Q: What does r2SCAN+rVV10 give for PaOAt2 (R3m)?
A: The cell volume per atom is 28.5 Å3/atom.

Task: estimate the r2SCAN+rVV10 result for MnYRbSe3 (Cmcm, orthorhombic).
Answer: cell volume per atom 28.6 Å3/atom

Task: estimate the r2SCAN+rVV10 result for ThKSb2Se6 (P21/c, monoclinic).
Answer: cell volume per atom 27.5 Å3/atom

Task: estimate the r2SCAN+rVV10 result for RhTlCl6 (C2, monoclinic).
Answer: cell volume per atom 25.0 Å3/atom

Task: estimate the r2SCAN+rVV10 result for UCe2Na2Se6 (C2/m, monoclinic).
Answer: cell volume per atom 29.2 Å3/atom

Task: estimate the r2SCAN result for AgTiZrHf (P4mm, tetragonal).
Answer: cell volume per atom 19.8 Å3/atom

Task: estimate the r2SCAN result for EuV2O6 (C2/m).
Answer: cell volume per atom 14.7 Å3/atom

Q: What does r2SCAN give for CaHfAsP (R3m)?
A: The cell volume per atom is 21.8 Å3/atom.